First-principles data

r2SCAN+U run on Ca₃V₁₀O₂₅ (calcium vanadium oxide) (P1) (remark: the magnetic order is undecided) finished: highest magnetic moment on any atom = 0.69 μB, μ0M = 0.15 T, energy by which FM order is favored over the best competing order = 0.0 meV per magnetic atom
r2SCAN+rVV10 run on LiHoPd₆O₈ (lithium holmium palladium oxide) (Pm3̄) finished: E_form = -1.30 eV per atom
r2SCAN+rVV10 run on (011) Au₂I₃Cl surface (P1̄) finished: surface energy γ = 0.12 J/m^2
HSE run on Mn₂FeTaO₆ (manganese iron tantalum oxide) (R3) finished: calculated minimum direct energy gap = 2.92 eV, ρ = 6.62 g/cm3, decomposition energy (negative if stable) = 33 meV atom⁻¹
r²SCAN run on Fe-Co-Ga compound Fe₂Co₃Ga (P3̄m1), (101̄4) surface finished: work function φ = 4.75 eV
r²SCAN run on Ca5Y3Mn3Ti5O24 (P1) (remark: the magnetic order is undecided) finished: highest magnetic moment on any atom = 3.32 μB, μ0M = 0.31 T, energy by which FM order is favored over the best competing order = 0.0 meV per magnetic atom
HSE run on Cs₃YF₆ (cesium yttrium fluoride) (I4/mmm) finished: calculated minimum direct energy gap = 7.32 eV
r²SCAN run on Ni₃PdSi₄ (nickel palladium silicide) (P2₁/m) finished: E_form = -0.46 eV per atom